## amorphous SiO₂ surface bearing 4.1 OH groups per nm², HfCl4 adsorbed on a full inhibitor layer of (dimethylamino)dimethyl(3,3,3-trifluoropropyl)silane (bound by SiMe2(C2H4CF3)(NMe2) + H* → SiC5H10F3* + C2H7N; 2.1 per nm²), less one molecule per cell,, 1.45 nm² of surface per supercell
transition-state theory on rev-vdW-DF2//r2SCAN+rVV10 results
remark: not checked against measurements; one patch of a glass that a learned potential made; the slab has a lower form; with estimated vibrations
Arrhenius parameter E_a of molecular desorption at 250 °C: 0.72 eV
log10 of the molecular desorption rate constant in s⁻¹ at 150 °C: 9.2
log10 of the molecular desorption rate constant in s⁻¹ at 250 °C: 10.8
log10 of the molecular desorption rate constant in s⁻¹ at 350 °C: 11.9

## aminated monoclinic HfO₂(001) surface with 3.8 NH₂ and 3.8 OH groups per nm² (all in bridging sites), reaction O-H* + MoO2Cl2 → O-MoO2Cl* + HCl at a full inhibitor layer of aniline (bound by aniline + NH2* → C6H6N* + NH3; 3.8 per nm²), less one molecule per cell,, 1.06 nm² of surface per supercell
r2SCAN+rVV10 results
remark: not checked against measurements; from a constrained structure, not a true saddle; the slab has a lower form; the true top may be higher
apparent activation energy relative to the separated reactants: -0.22 eV
E_a from the adsorbed state: 1.37 eV
ΔE_TS = E_TS(with inhibitor) − E_TS(without inhibitor), best site on each surface: 0.51 eV

## TiN(111), with a full layer of F in the places of the next N, reaction Ru(dmbd)(CO)3 → Ru(dmbd)(CO)2* + CO (Ru(dmbd)(CO)3 = tricarbonyl(2,3-dimethylbutadiene)ruthenium), 0.93 nm² cell, gas at 10 Pa
transition-state theory on r2SCAN+rVV10 results
remark: this method missed its lab check on sticking probabilities; a higher saddle may lie on the way; an upper limit
activation energy of the reaction from the adsorbed state, from the local Arrhenius slope at 250 °C: 1.73 eV
log10(ν / s⁻¹) of the reaction out of the adsorbed state at 250 °C: 13.6
log k (base 10, k in s⁻¹) for the surface reaction from the adsorbed state at 250 °C: -3.0
log10 of the reactive uptake coefficient at 250 °C: -16.1

## bare W(110), Hf(NO3)4 adsorbed on a full inhibitor layer of butanethiol (bound by BuSH → C4H9S* + ½ H2; 6.1 per nm²), 1.48 nm² cell, gas at 10 Pa
transition-state theory on optB88-vdW//r2SCAN+rVV10 results
remark: not checked against measurements; the adsorbed precursor is ionized, so this holds only at about one per cell; with estimated vibrations
log10 of the equilibrium fractional coverage of the molecular (non-dissociated) precursor state at 250 °C, ignoring its reactions: -4.6

## clean Ru(0001) surface, reaction HfI4 → HfI3* + I* at a full inhibitor layer of bis(dimethylamino)dimethylsilane (bound by SiMe2(NMe2)2 → SiC6H17N2* + ½ H2; 1.9 per nm²), less one molecule per cell,, 1.57 nm² periodic slab, gas held at 10 Pa
transition-state theory on rev-vdW-DF2//r2SCAN+rVV10 results
remark: not checked against measurements; from a constrained structure, not a true saddle; no saddle was found; the product can fall back, so it assumes a further step that takes 1 s; with estimated vibrations
log10(r_net / s⁻¹) per site at 150 °C, competing reactions neglected: 2.1
log10(r_net / s⁻¹) per site at 250 °C, competing reactions neglected: 1.8
log10(r_net / s⁻¹) per site at 350 °C, competing reactions neglected: 1.6

## Si₀.₅Ge₀.₅(100)(2×1) at 1 ML H coverage (one H on each dimer atom), B2H6 adsorbed, 1.22 nm² periodic slab, gas held at 10 Pa
transition-state theory on optB88-vdW//r2SCAN+rVV10 results
remark: not checked against measurements; one random arrangement of the alloy
log10 of the equilibrium fractional coverage of the molecular (non-dissociated) precursor state at 250 °C, ignoring its reactions: -8.0

## clean Cu(111) surface, reaction RuO4 → RuO3* + O* at a full inhibitor layer of isopropanol (bound by iPrOH → C3H7O* + ½ H2; 3.4 per nm²), less one molecule per cell,, 1.48 nm² of surface per supercell
rev-vdW-DF2//r2SCAN+rVV10 results
remark: not checked against measurements; its electronic state is in doubt
apparent activation energy relative to the separated reactants: -2.06 eV
E_a from the adsorbed state: 0.63 eV
ΔE_TS = E_TS(with inhibitor) − E_TS(without inhibitor), best site on each surface: -0.27 eV

## a-Si₃N₄ with 4.3 NH₂/nm² and 4.3 NH/nm², reaction [C2H3O2]* + MoCp2H2 → H* + [C2H3O2]MoH(C5H5)2 (MoCp2H2 = bis(cyclopentadienyl)dihydridomolybdenum) at a full inhibitor layer of acetic acid (bound by AcOH + NH2* → C2H3O2* + NH3; 4.3 per nm²), less one molecule per cell,, 1.16 nm² periodic slab, gas held at 10 Pa
transition-state theory on r2SCAN+rVV10 results
remark: not checked against measurements; a higher saddle may lie on the way; an unconfirmed saddle; its edge-sharing tetrahedra may be unusually reactive; one patch of a glass that a learned potential made; the slab has a lower form; with estimated vibrations
log10(r_net / s⁻¹) per site at 150 °C, competing reactions neglected: -29.1
log10(r_net / s⁻¹) per site at 250 °C, competing reactions neglected: -23.9
log10(r_net / s⁻¹) per site at 350 °C, competing reactions neglected: -20.3

## clean Co(0001) surface, reaction Ru(chd)(CO)3 → Ru(CO)3* + chd* (Ru(chd)(CO)3 = tricarbonyl(1,3-cyclohexadiene)ruthenium), 0.84 nm² of surface per supercell
RPBE//r2SCAN+rVV10 results
remark: not checked against measurements
adsorbed-product state energy with respect to the isolated reactants (with annealing of the surface): -0.06 eV

## a-Al₂O₃ at 7.2 OH nm⁻² with surface-bound O-Co(C₅H₅)* from the CoCp2 + O-H* ligand-exchange step with cyclopentadiene elimination, reaction Co(C5H5)* + H2 → CoH(C5H5)* + H* (with that H on an atom that held the fragment), 1.11 nm² of surface per supercell
r2SCAN+rVV10 results
remark: not checked against measurements; its electronic state is in doubt; one patch of a glass that a learned potential made; the precursor's own reaction is doubtful; the product is barely a minimum; the reference surface isn't in its lowest form; the slab has a lower form
ΔE, separated reactants → adsorbed products: 0.17 eV